HSE06 hybrid DFT gives BaLa2ZnO5(112) surface [I4/mcm, No. 140] (terminated by a half-occupied layer of Zn2O2, with O beneath, from the bulk band edges) an electron affinity of 0.85 eV.
r2SCAN meta-GGA predicts that Cs2NaC6N9(21-30) surface [P6_3/m, No. 176] (terminated by 0.5 N (out of 2 N), with C, N (out of CN2), 0.5 N (out of NaN), C, N (out of CN2), Cs, a half-occupied layer of N and C beneath, from the bulk band edges) has an electron affinity of 1.54 eV.
HSE06 hybrid DFT gives VPS4(001) surface [C2/m, No. 12] (terminated by 2 S, with S beneath, from the bulk band edges) an electron affinity of 4.67 eV.
HSE06 hybrid DFT predicts that C3H6MnN4O4(110) surface [Pca2_1, No. 29] (H-terminated, with H3O beneath, from the bulk band edges) has an electron affinity of 1.96 eV.